DFT results

Crystal & Space group & Case & Functional & Remark & Result \\
\hline
CeHg3 & P63/mmc & - & SCAN+rVV10 & - & net moment 0.29 μB/atom \\
Ga5As4Sb & I-4m2 & (100) surface, 4.1 Å film & DFT-PBEsol & - & ionization energy 4.82 eV \\
CsNaHgTe2 & I-4m2 & (100) surface, 4.8 Å film & DFT-r2SCAN & - & surface energy 0.20 J/m2 \\
AlPt$_{3}$Y$_{2}$Ge$_{4}$ & P$\bar{4}$m2, no. 115 & Si-on-Ge substitution (site 3 of 3), 1 in every 16 substituted & r2SCAN+SOC & doubtful: it includes the strain energy of another functional's geometry & substitution energy -0.44 eV \\
PbRu2O6 & P-31m & neutral Pb-on-Ru antisite, 27-atom cell & DFT-r2SCAN & - & mean outward shift of the defect site's first shell of neighbours 0.234 Å; largest shift of a host atom 0.241 Å \\
alpha-yttrium pyrosilicate & - & neutral vacant O site (site 2 of 14), 44-atom supercell, elemental reference states & DFT-r2SCAN & - & defect formation energy 5.91 eV \\
PdLaMgSi$_{2}$ & I$\bar{4}$m2, no. 119 & (100) surface plane, 10.4 Å slab & r2SCAN+D3(BJ)-ATM+SOC & doubtful: it includes the strain energy of another functional's geometry & surface energy 1.62 J/m2 \\
SnRh & P$\bar{3}$m1, no. 164 & Cu-on-Rh substitution, 1 in every 18 substituted & DFT-HSE06 & - & substitution energy 1.02 eV \\
Ba2VN3 & Cmcm & neutral V vacancy, 36-atom cell & DFT-r2SCAN & - & calculated widest gap near the Fermi level 0.265 eV; calculated gap between filled and empty levels 0.000 eV \\
Ga$_{3}$In$_{4}$N$_{7}$ & R3m, no. 160 & neutral vacant N site (site 5 of 7), cell size N$_{atoms}$ = 42 & HISS & - & calculated widest gap near the Fermi level 1.754 eV; calculated gap between filled and empty levels 0.000 eV; net spin moment of the cell 1 μB; largest spin moment on one atom 0.057 μB \\
AlAuSe$_{2}$ & I$\bar{4}$2d, no. 122 & - & SCAN & - & energy of formation -0.54 eV/atom \\
wolframite-type gallium tantalate & - & Al-on-Ta substitution, 1 in every 4 substituted & r2SCAN+rVV10 & - & substitution energy 5.13 eV \\